Simulation summary

Sc4InAlN6 in Pmm2 | LDA | calculated maximum gap around the Fermi energy 0.525 eV | calculated electronic gap between occupied and empty levels 0.525 eV
MgCd3TeSe3 in R3m | HSE06 | modulus of rigidity (Hill average) 15.87 GPa | Young's modulus E in the Hill approximation 42.79 GPa | mixing energy relative to MgCd3Te4 and MgCd3Se4 in the P-43m structure 12.51 meV per atom | isotropic Poisson ratio (VRH) 0.348 | longitudinal sound velocity v_l (polycrystalline) 3.672 km/s | v_t (polycrystal) 1.773 km/s
InAl3Sb4 in I-42m, neutral In on the Al site (site 2 of 2), periodic cell with 32 atoms | PBEsol | calculated maximum gap around the Fermi energy 0.846 eV | calculated electronic gap between occupied and empty levels 0.846 eV
MnIr2Ni6(001) surface in P-1, d_slab = 10.8 Å | r2SCAN (remark: not the ground state) | avg. NN distance r_NN 2.432 Å | separation of the film's two opposite outermost atomic planes 9.968 Å | min. internuclear distance 2.371 Å
Cd2OSe in Pnma, (100) surface, 12.0 Å film | PBEsol+D3 | ionization potential 5.07 eV
Sc5PBiAs3 in Imm2 | r2SCAN | volume 21.5 A^3/atom
CaLa2Pd2 in P4/mbm, neutral Ca self-interstitial, periodic cell with 30 atoms | r²SCAN+SOC | average DOS within approximately ±0.4 eV of the Fermi level 0.830 states/eV per atom
Sr2ZnGa3Al4 in P-4m2, Au substitutional on Ga (4-fold site), site fraction 1/12 | PET-OMAD-S (machine-learned potential) | substitution energy E_sub -0.77 eV
TiWO5 in Cm | r2SCAN | hole conductivity effective mass (directional harmonic mean) 2.280 mₑ
copper dibromide in C2/m, 2D sheet, 3 layers thick | r²SCAN+rVV10 | average DOS within approximately ±0.2 eV of the Fermi level 0.735 states/eV per atom
pyrochlore calcium pyrotantalate, P substitutional on O (next to 2 Ta), site fraction 1/28 | HSE06 | calculated maximum gap around the Fermi energy 1.229 eV | calculated electronic gap between occupied and empty levels 1.229 eV | net spin magnetic moment per cell 1 μ_B | largest single-site spin moment (m_max) 0.464 μ_B
PtPdSi2 in P21/m, Al substitutional on Si (site 1 of 2), -2% biaxial strain in the (100) plane (indexed on the ordered cell), 6.25% Al doping | optB88-vdW | average DOS within approximately ±0.4 eV of the Fermi level 0.234 states/eV per atom
Ba2PdAg3Sb4 in P-4m2, Cu substitutional on Ag (4-fold site), site fraction 1/12 | r2SCAN | cell length a 4.854 Å | length of lattice vector c 11.22 Å | avg. dopant–NN distance (4 neighbors) 2.658 Å | change in average atomic volume -0.801 %
magnesium dicarbide in P42/mnm, Co substitutional on Mg, site fraction 1/16 | mBEEF | net spin magnetic moment per cell 0.999 μ_B | largest single-site spin moment (m_max) 1.066 μ_B
Ba2SrMgO in P4/mmm, K substitutional on Ba, site fraction 1/12 | BLYP | average DOS within approximately ±0.4 eV of the Fermi level 0.725 states/eV per atom
La2Rh4AuAs3 in P-4m2 | WC (remark: doubtful: the average over energy may be far from the value at the Fermi level itself, and can even change the other way) | average DOS within approximately ±0.4 eV of the Fermi level 0.612 states/eV per atom